Simulation summary

With ωB97M-V/SMD//B3LYP-D4 with no outer waters, we obtain for the aqueous [WCl(OH)₃(H₂O)₂] complex (distorted octahedral, triplet) a bond order between tungsten and chlorine from Wiberg analysis of 0.63, a minimum W–OH Wiberg bond order of 0.73, a max Wiberg BO for W–hydroxo bonds of 0.85, a smallest Wiberg bond order among the W–OH2 bonds of 0.25 and a maximum tungsten–water bond order (Wiberg) of 0.31.